InGaZnO4 quenched into the amorphous state at 3 K ps⁻¹, O atom (bonded to 3 Ga at 1.89 to 1.92 Å), defect-free, melt-quenched sample 1 by r²SCAN (remark: such values missed their lab check; a learned potential made the glass) => quadrupole coupling C_Q of ¹⁷O 5.34 MHz, field-gradient asymmetry η 0.54